Calculated properties

substitutional copper on an molybdenum site in a-MoN, site-averaged; r²SCAN (remark: not checked against measurements; a learned potential made the glass; other atoms move most in some hops; sites were chosen for an easy hop of the host's atom); ΔE‡ for the hop into a neighboring Mo vacancy 0.37 eV
substitutional copper on an molybdenum site in a-Mo₂C, site-averaged; RPBE on r2SCAN geometries (remark: not checked against measurements; a learned potential made the glass; some hops end in hardly any well; sites were chosen for an easy hop of the host's atom); ΔE‡ for the hop into a neighboring Mo vacancy 0.41 eV; E_a(vacancy hop) − E_a(Mo self-hop), from barrier difference minus vacancy binding -0.70 eV